## Sr2Ag2InH4 (Immm, orthorhombic)
r²SCAN results
magnetic moment per atom: 0.0 Bohr magnetons per atom

## Na3Co2O5 (P-1, triclinic)
r2SCAN+U results
magnetic moment per atom: 0.0 Bohr magnetons per atom

## Li5AsS4Br2 (Amm2, orthorhombic)
HSE results
E_f: -1.2 eV per atom

## LaRh2Ga2 (P4/nmm)
r²SCAN results
magnetic moment per atom: 0.0 Bohr magnetons per atom